Formula  Symmetry  Method  Volume [Å³ per atom]
rhombohedral Al2 Bi1 La1 O6  R3, #146  HSEsol  10.6